PBEsol ΔSCF on r2SCAN+rVV10 geometries run on hydroxylated wurtzite ZnO(0001), with 5.6 bridging OH per nm², surface Zn atom (bonded to 4 O; 1.3 Å below the adsorbate-free surface's top heavy atom) beside the adsorbed product of the step O-Sn(OMe)3* + H2O → O-Sn(OH)(OMe)2* + MeOH (earlier: Sn(OMe)4 monomer binds at O-H and loses OMe as MeOH), coverage 0.92 per nm² (remark: its lab check passed, but had no case like this; the slab has an unscreened polarization field; the slab's own field lowers the top's lines by roughly 0.2 eV against the substrate's; the product may have lower forms) finished: Zn 2p3/2 binding energy shift relative to the substrate peak = 0.58 eV